formula & space group & functional & result \\
\hline
RuFeVTi & P4mm & r²SCAN with spin–orbit coupling & magnetic polarization J (spin only) 0.17 T \\
Ba2Zn5Sn3 & Ibam & r2SCAN & mean net atomic charge of Ba from Bader analysis 1.23 e; mean net atomic charge of Zn from Bader analysis -0.14 e; mean net atomic charge of Sn from Bader analysis -0.59 e \\
AlAu6Ca & P4/mmm & r2SCAN & minimum Au–Al interatomic distance 2.60 angstrom; first-neighbor distance r(Au–Au) 2.64 angstrom; minimum Ca–Au interatomic distance 3.13 angstrom \\
Al4AuPd3Y2 & P-4m2 & r2SCAN & volume-normalised absorption cross-section of a small spherical particle in water over 400–700 nm 34 μm²/μm³; volume-normalised absorption cross-section of a small spherical particle in water over 700–1350 nm 4.5 μm²/μm³ \\
FeSn2F11 & Ibam & r²SCAN+U & Fe 3d electron count per atom (filled states) 5.5; mean energy of the filled iron 3d states measured from the valence band edge -5.78 eV; Sn 5s electron count per atom (filled states) 0.5; mean energy of the filled tin 5s states measured from the valence band edge -6.42 eV; Sn 5p electron count per atom (filled states) 0.6; mean energy of the filled tin 5p states measured from the valence band edge -3.80 eV \\
TiCo4Si2 & P42/mnm & r2SCAN & spectral reflectance R(λ) at 450 nm 55 %; spectral reflectance R(λ) at 550 nm 62 %; spectral reflectance R(λ) at 633 nm 59 %; spectral reflectance R(λ) at 650 nm 59 % \\
AlIr2Ca2 & C2/c & r2SCAN & volume-normalised absorption cross-section of a small spherical particle in water over 400–700 nm 15 μm²/μm³; volume-normalised absorption cross-section of a small spherical particle in water over 700–1350 nm 6.5 μm²/μm³ \\
CuCaF4 & I4_1/a & r²SCAN+U & largest magnetic moment from the spin density integrated over an atomic sphere 0.80 Bohr magnetons \\
Cu9Mn3Tb2P7 & P-6 & r2SCAN & Drude plasma frequency 1.06 eV; √⟨v_F²⟩ 2.77 ×10⁵ m/s; ρλ 129 ×10⁻¹⁶ Ω m²; smallest principal plasma frequency 0.79 eV; largest intraband plasma frequency 1.45 eV; resistivity–mean free path product along the best axis 71.0 ×10⁻¹⁶ Ω m² \\
SnRhLa & P-62m & r2SCAN & optical dielectric constant (real part, 633 nm) 10; imaginary relative permittivity (2nk) at 633 nm 20 \\
C11H15N5O3S & P2_1 & r²SCAN+rVV10 & mean net atomic charge of C from Bader analysis 0.55 e; mean net atomic charge of H from Bader analysis 0.19 e; mean net atomic charge of O from Bader analysis -1.15 e; mean net atomic charge of N from Bader analysis -1.11 e; mean net atomic charge of S from Bader analysis 0.12 e \\
Al2Ru3Sc2 & C2/m & r2SCAN & resistivity × MFP, worst axis 61.7 ×10⁻¹⁶ Ω m² \\
Ga2In3Ba8 & Cmmm & r2SCAN & resistivity × MFP, worst axis 53.1 ×10⁻¹⁶ Ω m²; degree of spin polarization of the current -38 % \\
In3SbTe6 & P2_1/m & r²SCAN+rVV10 & b-axis hole effective mass 0.32 m_e; hole mass 14° off the bc-plane normal 0.46 m_e; m_h* (14° from c) 1.6 m_e \\
ThLa2K3S6 & C2/m & r²SCAN+rVV10 & spectral reflectance R(λ) at 450 nm 15 %; spectral reflectance R(λ) at 550 nm 11 %; spectral reflectance R(λ) at 633 nm 15 %; spectral reflectance R(λ) at 650 nm 15 % \\
NpCrSe4 & P2/m & HSE06 & calculated minimum vertical gap between the valence and conduction bands 1.09 eV \\
NpMnCs2O6 & I4/mmm & r²SCAN+U & Mn-site μ_spin magnitude (incl. SOC) 3.22 Bohr magnetons \\
CaGeP2 & C2/c & r2SCAN & electron effective mass m* 0.61 m_e \\
C6H10N8S2 & C2/c & r²SCAN+rVV10 & mean Bader atomic volume of carbon 8.5 Å3; mean Bader atomic volume of hydrogen 5.9 Å3; mean Bader atomic volume of nitrogen 12.5 Å3; mean Bader atomic volume of sulfur 25.0 Å3 \\
MoSc3O7 & C222_1 & r²SCAN+U & average molybdenum spin moment with its induced spin polarisation included 1 Bohr magnetons \\
IrSr2O5 & Pnma & r2SCAN & electron m* (∥ b) 1.8 m_e; effective mass of electrons along the crystallographic a axis 3.3 m_e \\
TiRbF4 & Cmcm & r²SCAN+U & ΔH_f -3.5 eV per atom \\
TiNbSnB & P-6m2 & r2SCAN & principal EFG component V_zz at the Ti site 1.96 ×10²¹ V/m²; asymmetry parameter η of the Ti EFG tensor 0.00; absolute value of the nuclear quadrupole coupling constant of titanium 11.7 MHz; position of the highest-frequency peak in the titanium NQR spectrum 2.50 MHz; principal EFG component V_zz at the Nb site 3.78 ×10²¹ V/m²; asymmetry parameter η of the Nb EFG tensor 0.00 \\
Bi2ZrO5 & Pnma & r²SCAN shifted to the HSE06 gap & long-wavelength index of refraction 2.53; optical permittivity ε_opt 6.39; refractive index n (λ = 589 nm) 2.66; static electronic birefringence 0.143; double refraction for 589 nm light 0.167; photon energy hν at the 1 per micron onset of direct absorption 3.10 eV \\